DFT results

PBEsol ΔSCF on r2SCAN geometries predicts that the chlorine–titanium complex (Cl_S–Ti_Mo) in molybdenite (MoS2) in P63/mmc (2H polytype, at the measured lattice, charge -1, atom: Cl with 1 Ti at 2.47 Å, 2 Mo at 2.47 Å and 2 S at 3.12 to 3.18 Å, part of the defect) (remark: such values missed their lab check, which had only other elements) has a Cl 2p binding energy minus that of chlorine substituting for sulfur in charge state +1 of -1.10 eV.